rev-vdW-DF2+U gives Mo2InGaO6 (Pm) (remark: doubtful) a spin polarization around the Fermi energy of 84.27 %.
HSE06 predicts that orthorhombic Be1 Hg1 S3 Zn1 (Imm2, #44) has a theoretical minimum vertical band gap of 2.375 eV.
HSE06+D3 predicts that TaTe2H (R3m) has a density of 9.037 g/cc, a mean nearest-neighbor separation of 2.432 angstrom, a cell parameter a of 3.561 angstrom, a unit-cell edge length c of 21.94 angstrom and a mean distance between the tellurium site and the 6 closest atoms of 2.810 angstrom.
HISS predicts that cubic Cd3 In4 Mg1 Pt4 (P-43m, #215) has a V/N of 21.5 Å3/atom.
r2SCAN predicts that orthorhombic Hf2 N4 V1 Zr1 (Pmm2, #25) (on the lattice of Hf2ZrTaN4) has an electron-phonon resistivity at 300 K of 87.5 micro-ohm cm.
SevenNet-0 (machine-learned potential) gives rhombohedral Al4 Cd1 P4 Te1 (R3m, #160) (+2% uniaxial strain along [11-20]) a minimum optical phonon frequency ω_min at the Γ point (imaginary modes negative) of 30.73 cm^-1.
r²SCAN+SOC predicts that HfTaNbC2 (Imm2) (-2% biaxial strain in the (001) plane) has a DOS near EF (about ±0.2 eV) of 0.271 states/eV per atom.
HSE06 gives w-BN (P6_3mc, #186) (-2.4% uniaxial strain along [1-100]) a theoretical energy gap of 6.46 eV. Experiment gives unstrained BN (h-BN, P63/mmc) a band gap of 6.1 eV.
r2SCAN predicts that cubic La1 Ru1 (Pm-3m, #221) has an e-ph coupling constant of 0.583 and a 300 K electron mean free path of 4.836 nm.
r2SCAN gives L12 TiIr3 (Pm-3m) a cell parameter a of 3.851 angstrom, a density of 18.16 g/cc and a mean nearest-neighbor separation of 2.723 angstrom. Experiment gives TiIr3 (Pm-3m) a = 3.845 Å (AuCu3 type).
PBEsol predicts that trigonal Li2 N2 Ti1 (P-3m1, #164) (+2.4% uniaxial strain along [1-100]) has a V/N of 8.8 Å3/atom.
HSE06 gives K2NiF4-type Ca2SiO4 (+2% biaxial strain in the (100) plane) a theoretical energy gap of 6.07 eV.
HSE12 predicts that hexagonal Nb1 Pt1 Si1 (P6_3mc, #186) (on the lattice of HfPtSi) has a theoretical energy gap of 0.00 eV.
PBEsol gives monoclinic Cl1 Cs5 F4 (C2/m, #12) (+3.38% shear strain between [100] and [010]) (remark: without LO-TO splitting) a highest-frequency Γ mode without LO–TO splitting of 199 cm^-1.
PBEsol gives cubic Br2 K1 Rb1 (Fm-3m, #225) (remark: without LO-TO splitting) a highest-frequency Γ mode without LO–TO splitting of 88 cm^-1.
PBEsol predicts that hexagonal Au1 Sc3 Si2 Y3 (P-62m, #189) has a V/N of 22.4 Å3/atom.
LDA predicts that trigonal Ba1 Ga2 Ge2 La1 (P-3m1, #164) has a theoretical energy gap of 0.00 eV.
HSE06 gives BeZn4SSe4 (R3m) a theoretical energy gap of 2.73 eV.
LDA gives ZnIn3AsTe4 (P1) a formation energy from the elements of -0.32 eV atom⁻¹.
PET-OMat-S (machine-learned potential) predicts that tetragonal Ag3 Al5 (P4mm, #99) has a compression modulus of 83 GPa.
r2SCAN predicts that orthorhombic Bi1 Ca2 Cd1 Sb1 (Cmc2_1, #36) has a directional harmonic mean hole mass ⟨1/mh*⟩⁻¹ of 0.138 m0.
PET-OMAD-S (machine-learned potential) gives orthorhombic Ag1 Al2 Cu1 (Pmm2, #25) a G_Hill of 18.42 GPa, a modulus of elasticity (Hill average) of 52.21 GPa, a Hill-averaged Poisson ratio of 0.417, a longitudinal sound speed in the polycrystalline material of 4.507 km s⁻¹, a polycrystalline transverse sound velocity of 1.697 km s⁻¹ and an elastic-constant Debye temperature TD of 234.4 K.
LAK predicts that tetragonal C1 Ti4 (I4_1/amd, #141) (remark: doubtful: it includes the strain energy of another functional's geometry) has a formation energy from the elements of -0.26 eV atom⁻¹.
r2SCAN predicts that rhombohedral Au1 Ba2 Sb1 (R-3m, #166) (remark: without LO-TO splitting) has a highest-frequency Γ mode without LO–TO splitting of 98 cm^-1.